Simulation summary

aqueous [Ru(C2H4NO2)(H2O)4]²⁺, octahedral, doublet, ligand bound by 1 O on N and 1 carbonyl O, protonated at amide N; ligand, in any protonation state: acetohydroxamate by B3LYP-D4/C-PCM with 12 explicit outer waters → mean bond length from Ru to the ligand's O on N 1.947 Å, mean bond length from Ru to the ligand's carbonyl O 2.058 Å, average Ru–O distance to the coordinated water molecules 2.081 angstrom, number of hydrogen bonds accepted from the solute by outer-shell water molecules 9, number of HOH···solute hydrogen bonds from the outer waters 3